Calculated properties

Q: What does DFT (r2SCAN) give for Fe8MoHf3 [R3m, rhombohedral]?
A: The volume is 14.1 Å³ per atom.

Q: What does DFT (r2SCAN) give for PtRhFeMo [I-4m2, tetragonal]?
A: The shear modulus is 127 GPa, the Young's modulus is 326 GPa, the Poisson ratio is 0.28, the density is 13.2 g/cm³, the hydrostatic bulk modulus is 251 GPa and the universal anisotropy index is 0.98.